DFT results

| Crystal | System | Functional | Result |
|---|---|---|---|
| exit-channel complex of the gas-phase W(CH3)Cl4 + Al(CH3)3 → W(CH3)2Cl3 + Al(CH3)2Cl ligand exchange | doublet | ωB97X-D3(BJ) | Al–Cl separation for the bond created by the reaction 2.29 angstrom; Mayer bond index of the Al-Cl bond that the reaction creates 0.64 |
| the reactant complex of the gas-phase ligand exchange SnCl2 + Al(C2H5)3 → Sn(C2H5)Cl + Al(C2H5)2Cl | singlet | ωB97X-D3(BJ) | Al–Cl separation for the bond created by the reaction 2.46 angstrom; Mayer bond index of the Al-Cl bond that the reaction creates 0.41 |
| exit-channel complex of the gas-phase SiCl2(CH3)2 + Al(CH3)3 → SiCl(CH3)3 + Al(CH3)2Cl ligand exchange | singlet | ωB97X-D3(BJ) | Al–Cl separation for the bond created by the reaction 2.15 angstrom; Mayer bond index of the Al-Cl bond that the reaction creates 1.00 |
| gas-phase insertion reaction of SiHCl with Al(CH3)2Cl giving Al(SiHCl2)(CH3)2 | - | ωB97X-D3(BJ) | aluminum–chlorine distance across the broken bond in the product 3.61 angstrom; MBO of the broken Al–Cl bond in the product 0.05; r(Al–Si) for the bond formed in the product 2.44 angstrom; BO_Mayer(Al–Si) of the new bond in the product 0.80; r(Si–Cl) for the bond formed in the product 2.08 angstrom; BO_Mayer(Si–Cl) of the new bond in the product 1.08 |
| exit-channel complex of the gas-phase Rh(CH3)Cl2 + Al(CH3)3 → Rh(CH3)2Cl + Al(CH3)2Cl ligand exchange | triplet | ωB97X-D3(BJ) | Al–Cl separation for the bond created by the reaction 2.29 angstrom; Mayer bond index of the Al-Cl bond that the reaction creates 0.61 |
| exit-channel complex of the gas-phase VOCl3 + Al(C2H5)3 → VO(C2H5)Cl2 + Al(C2H5)2Cl ligand exchange | singlet | ωB97X-D3(BJ) | Al–Cl separation for the bond created by the reaction 2.17 angstrom; Mayer bond index of the Al-Cl bond that the reaction creates 0.98 |
| gas-phase formation of RuHCl3 and Al(CH3)2Cl from RuCl4 and AlH(CH3)2 via ligand exchange | - | ωB97X-D3(BJ) | new Al–Cl bond length in the second product 2.11 angstrom; Mayer bond order between the newly bonded Al and Cl atoms in the second product 1.14; Al Hirshfeld charge (product 2) 0.58 e |
| reactant adduct in the vapor-phase ligand-exchange step HfH3Cl + AlH3 → HfH4 + AlH2Cl | singlet | ωB97X-D3(BJ) | Al–Cl separation for the bond created by the reaction 4.40 angstrom; Mayer bond index of the Al-Cl bond that the reaction creates 0.00 |
| intermediate in the gas-phase formation of CoHCl and Al(CH3)2Cl from CoCl2 and AlH(CH3)2 via ligand exchange | quartet, with both the old and the new bonds | ωB97X-D3(BJ) | Al–Cl separation for the bond created by the reaction 2.31 angstrom; Mayer bond index of the Al-Cl bond that the reaction creates 0.56 |
| the reactant complex of the gas-phase ligand exchange Pt(CH3)Cl(CO)2 + Al(CH3)3 → Pt(CH3)2(CO)2 + Al(CH3)2Cl | singlet | ωB97X-D3(BJ) | Al–Cl separation for the bond created by the reaction 2.47 angstrom; Mayer bond index of the Al-Cl bond that the reaction creates 0.40 |
| product complex of the gas-phase ligand exchange Al(CH3)2Cl + Al(N(CH3)2)3 → Al(N(CH3)2)(CH3)2 + Al(N(CH3)2)2Cl | singlet | ωB97X-D3(BJ) | Al–Cl separation for the bond that undergoes scission in the reaction 4.38 angstrom; Mayer bond order of the Al–Cl bond broken in the reaction 0.00; Al–N separation for the bond that undergoes scission in the reaction 1.94 angstrom; Mayer bond order of the Al–N bond broken in the reaction 0.70; Al–N separation for the bond created by the reaction 1.97 angstrom; Mayer bond index of the Al-N bond that the reaction creates 0.60 |
| the gas-phase silylation Al(CH3)2Cl + Si2Cl6 → Al(SiCl3)(CH3)2 + SiCl4 | - | ωB97X-D3(BJ) | length of the reacting Al–Cl bond in the first reactant 2.11 angstrom; Mayer bond order in reactant 1 of the Al–Cl bond involved in the reaction 1.14; Hirshfeld partial charge on the Al atom of the first reactant 0.58 e; silicon-silicon internuclear separation in the reacting bond of the second reactant 2.31 angstrom; Si–Si Mayer BO (reacting bond of reactant 2) 0.90; q_Hirshfeld(Si) at the reaction site in reactant 2 0.24 e |